DFT results

Within HISS, O-site vacancy in amorphous quaternary In–Ga–Zn–O, In:Ga:Zn = 4:2:3 (remark: a learned potential made the glass; not checked against measurements; leaves out sites that trap nothing; some of its traps are shallow in r2SCAN, and may ionise in a larger cell) is found to have a site-to-site standard deviation of the +2/0 thermodynamic transition level of 0.43 eV, a standard deviation among sites of the charge-state transition level (+2/0), after any energetically downhill hop in either charge state of 0.36 eV and a SD over sites of the +2/0 charge transition level, without a site change between charge states of 0.31 eV.
the aqueous-phase conversion of [Cu(C2H3N3)(H2O)2]⁺ to [Cu(C2H3N3)(OH)] with release of H2O and H⁺ (ligand, in any protonation state: 1,2,4-triazole) was studied in ωB97M-V/SMD//B3LYP-D4 with 12 explicit outer waters (remark: this method missed its lab check; the method's mean absolute error on like measurements is 1.6 log units; a structure keeps a stray imaginary mode), where its −log K_a at 25 °C equals 8.1 and its standard reaction Gibbs energy at 25 °C equals 46.3 kJ mol⁻¹.
Co(0001) with adsorbed HCN was studied in r2SCAN+rVV10//rev-vdW-DF2 (remark: the same calculation in rev-vdW-DF2 missed its lab check), where its adsorption energy E_ads (negative = bound) equals -2.08 eV and its reaction energy to form it from the gases CH4, NH3 and H2 equals 1.50 eV.
The reaction C6H6 → C6H5* + H* (by C-H scission) on clean (110) surface of molybdenum (1.12 nm² supercell, gas pressure 10 Pa) was studied in transition-state theory on rev-vdW-DF2//r2SCAN+rVV10 (remark: this method missed its lab check on sticking probabilities; assumes that the H is carried off), where its log₁₀ of the net reaction rate per surface site (s⁻¹) at 150 °C, side reactions ignored equals 4.3, its log₁₀ of the net reaction rate per surface site (s⁻¹) at 250 °C, side reactions ignored equals 4.4, its log₁₀ of the net reaction rate per surface site (s⁻¹) at 350 °C, side reactions ignored equals 4.4 and its log₁₀ of the net reaction rate per surface site (s⁻¹) at 450 °C, side reactions ignored equals 4.3.
Hf hopping between interstitial positions in zinc-blende SiGe (#216) (an ordered alloy, path: the lowest for long-range travel, charge +1) was studied in PBEsol (remark: a change of spin could lower the barrier; not checked against measurements), where its lowest eigenvalue of the saddle-point elastic dipole tensor relative to the orientation-averaged ground state (positive for lattice expansion) equals 0.7 eV, its intermediate principal value of the saddle-point elastic dipole tensor relative to the orientation-averaged ground state (positive = expansive) equals 8.5 eV and its highest principal value of the activation elastic dipole tensor (saddle point minus orientation-averaged ground state, positive for expansion) equals 8.5 eV.
Intact adsorbed SF6 on clean α-Al2O3(0001) slab (adsorption density 0.73 nm⁻²) was studied in r2SCAN on r2SCAN+rVV10 geometries, where its ΔVL on adsorption with respect to the adsorbate-free substrate equals -0.45 eV.
Within PBEsol on r2SCAN geometries, an extra In atom in amorphous Si4O5N2 (Fermi level at mid-gap) (remark: not checked against measurements; a learned potential made the glass) is found to have a stable charge state q of 1 e.
gaseous [AlCl2(OAc)]2 was studied in PBE0-D3(BJ), where its distance between the two central atoms equals 4.080 Å.
Within r2SCAN-D4//PBE0-D3(BJ), the gas-phase reaction Se(iBu)2 → SeH(iBu) + Me2C=CH2 (remark: not checked against measurements) is found to have a ΔrH(298 K) of 74.0 kJ mol⁻¹.
Within ωB97M-V//ωB97X-D3(BJ), the gas-phase ion-pair formation e⁻ + Htfac → tfac⁺ (rearranged) + H⁻ + e⁻ (parent molecule: trifluoroacetylacetone (enol), tfac: the neutral radical of the trifluoroacetylacetonato ligand) (remark: not checked against measurements) is found to have a thermochemical threshold at 0 K of 12.13 eV.
Within HSE06, a Na-for-Ge substitution (Na_Ge) in Ge1 Si3 (#115) (ordered alloy) (remark: this method missed its lab check) is found to have a transition level ε(+1/0) measured from the VBM of 0.20 eV, a transition level ε(+1/0) measured down from the CBM of 0.72 eV, a transition level ε(0/−1) measured from the VBM of 0.72 eV and a transition level ε(0/−1) measured down from the CBM of 0.21 eV.
Mg on Si's site in 4H-SiC (P63mc) (on the quasi-cubic site of Si, net spin 2 μB at charge 0 and 1 μB at charge -1) was studied in HISS (remark: from an extrapolated curve; such barriers missed their lab check, and real ones can be far lower), where its classical hole capture barrier at charge -1 from the configuration coordinate diagram equals 0.19 eV.
a polar o-phase (Pca21) Hf0.5Zr0.5O2 (111) film with 5 layers of metal ions and vacuum on both sides (polar c axis, layer-by-layer Hf/Zr ordering, no adsorbates) was studied in r2SCAN+rVV10 (remark: not checked against measurements; the k-mesh can miss a band edge), where its bulk-based EA of the positively polarized surface equals 1.81 eV and its bulk-based EA of the negatively polarized surface equals 3.71 eV.
Within scalar-relativistic Hartree-Fock, a pair of neutral Kr and Zr atoms in vacuum (most stable electronic state found, E = 0 for the dissociated atoms) (remark: not checked against measurements) is found to have an interatomic potential at 2.2 Å of 3.200 eV, an interatomic potential at 2.4 Å of 1.629 eV, an interatomic potential at 2.6 Å of 0.860 eV, an interatomic potential at 2.8 Å of 0.488 eV and an interatomic potential at 3 Å of 0.305 eV.
Within PBEsol, the band of the Si-H stretch of SiH3 bonded to N (2 modes per cell) at the reacting site after the step N-H* + SiH3(NiPr2) → N-SiH3* + HNiPr2 on β-Si3N4(0001) with 6.0 NH2 and 6.0 NH per nm² (1.5 nm² cell) (remark: the product may have lower forms) is found to have a mean bond length ⟨r⟩ of the stretching bonds of 1.503 Å.
the aqueous cleavage of the Ge-O bond of GeF3-OSiH3 (a cluster model of SiGe's oxide) by HF (3 further explicit waters, etchant at 1 mol/L, associative path) was studied in B3LYP-D4/C-PCM (remark: this method missed its lab check), where its G(top) − G(bottom) at 25 °C for the two points that set the ωB97M-V barrier equals 40.7 kJ mol⁻¹.